Simulation summary

BiCrO4F in C2/m by r²SCAN -> principal EFG component V<sub>zz</sub> at the Bi site -8.06 ×10²¹ V/m², EFG asymmetry parameter η at the Bi site 0.70, magnitude of C<sub>Q</sub>(Bi) 82.3 MHz, maximum bismuth nuclear quadrupole resonance (NQR) frequency 13.2 MHz, principal EFG component V<sub>zz</sub> at the Cr site 2.31 ×10²¹ V/m², EFG asymmetry parameter η at the Cr site 0.41
Ba<sub>3</sub>BiN<sub>2</sub> in Cmcm by r2SCAN+rVV10 -> principal EFG component V<sub>zz</sub> at the Bi site 9.35 ×10²¹ V/m², EFG asymmetry parameter η at the Bi site 0.20, magnitude of C<sub>Q</sub>(Bi) 95.4 MHz, maximum bismuth nuclear quadrupole resonance (NQR) frequency 15.9 MHz, principal EFG component V<sub>zz</sub> at the N site -3.91 ×10²¹ V/m², EFG asymmetry parameter η at the N site 0.68
Tl<sub>3</sub>Mg<sub>2</sub>VF<sub>9</sub> in P-3m1 by r2SCAN+U -> principal EFG component V<sub>zz</sub> at the Mg site 0.033 ×10²¹ V/m², EFG asymmetry parameter η at the Mg site 0.00, magnitude of C<sub>Q</sub>(Mg) 0.158 MHz, maximum magnesium nuclear quadrupole resonance (NQR) frequency 0.047 MHz, principal EFG component V<sub>zz</sub> at the V site -0.089 ×10²¹ V/m², EFG asymmetry parameter η at the V site 0.00
Li(O2)4 in P2/m by r2SCAN+rVV10 -> principal EFG component V<sub>zz</sub> at the Li site -0.12 ×10²¹ V/m², EFG asymmetry parameter η at the Li site 0.57, magnitude of C<sub>Q</sub>(Li) 0.114 MHz, maximum lithium nuclear quadrupole resonance (NQR) frequency 0.060 MHz
K<sub>3</sub>PbMn<sub>2</sub>Cl<sub>9</sub> in P-3m1 by r2SCAN+U+rVV10 -> principal EFG component V<sub>zz</sub> at the Pb site -8.34 ×10²¹ V/m², EFG asymmetry parameter η at the Pb site 0.00, principal EFG component V<sub>zz</sub> at the Mn site 0.20 ×10²¹ V/m², EFG asymmetry parameter η at the Mn site 0.00, magnitude of C<sub>Q</sub>(Mn) 1.62 MHz, maximum manganese nuclear quadrupole resonance (NQR) frequency 0.486 MHz
BaPtBr5 in C2/c by r2SCAN+rVV10 -> principal EFG component V<sub>zz</sub> at the Ba site -5.41 ×10²¹ V/m², EFG asymmetry parameter η at the Ba site 0.86, magnitude of C<sub>Q</sub>(Ba) 30.9 MHz, maximum barium nuclear quadrupole resonance (NQR) frequency 17.3 MHz
CuNiF<sub>5</sub> in P-1 by r2SCAN+U -> principal EFG component V<sub>zz</sub> at the Cu site -19.2 ×10²¹ V/m², EFG asymmetry parameter η at the Cu site 0.07, magnitude of C<sub>Q</sub>(Cu) 102 MHz, maximum copper nuclear quadrupole resonance (NQR) frequency 51.2 MHz, principal EFG component V<sub>zz</sub> at the Ni site -5.03 ×10²¹ V/m², EFG asymmetry parameter η at the Ni site 0.77
hatchite (TlAgPbAs<sub>2</sub>S<sub>5</sub>) by r2SCAN+rVV10 -> principal EFG component V<sub>zz</sub> at the Tl site -12.7 ×10²¹ V/m², EFG asymmetry parameter η at the Tl site 0.84, principal EFG component V<sub>zz</sub> at the Ag site 9.27 ×10²¹ V/m², EFG asymmetry parameter η at the Ag site 0.45, principal EFG component V<sub>zz</sub> at the Pb site -9.11 ×10²¹ V/m², EFG asymmetry parameter η at the Pb site 0.48
SrAg<sub>2</sub>SnSe<sub>2</sub>S<sub>2</sub> in C2 by r2SCAN+rVV10 -> principal EFG component V<sub>zz</sub> at the Ag site -12.6 ×10²¹ V/m², EFG asymmetry parameter η at the Ag site 0.81, principal EFG component V<sub>zz</sub> at the Sr site -1.95 ×10²¹ V/m², EFG asymmetry parameter η at the Sr site 0.22, magnitude of C<sub>Q</sub>(Sr) 14.4 MHz, maximum strontium nuclear quadrupole resonance (NQR) frequency 2.39 MHz
SrHg2Sn2 in C2/m by r²SCAN -> principal EFG component V<sub>zz</sub> at the Sr site 1.84 ×10²¹ V/m², EFG asymmetry parameter η at the Sr site 0.09, magnitude of C<sub>Q</sub>(Sr) 13.6 MHz, maximum strontium nuclear quadrupole resonance (NQR) frequency 2.26 MHz
C<sub>13</sub>H<sub>12</sub>CrO<sub>5</sub> in P-1 by r2SCAN+rVV10 -> principal EFG component V<sub>zz</sub> at the Cr site 3.33 ×10²¹ V/m², EFG asymmetry parameter η at the Cr site 0.33, magnitude of C<sub>Q</sub>(Cr) 12.1 MHz, maximum chromium nuclear quadrupole resonance (NQR) frequency 6.14 MHz
NbV<sub>5</sub>Mn<sub>6</sub> in Cmmm by r²SCAN -> principal EFG component V<sub>zz</sub> at the Nb site 0.38 ×10²¹ V/m², EFG asymmetry parameter η at the Nb site 0.88, magnitude of C<sub>Q</sub>(Nb) 2.95 MHz, maximum niobium nuclear quadrupole resonance (NQR) frequency 0.459 MHz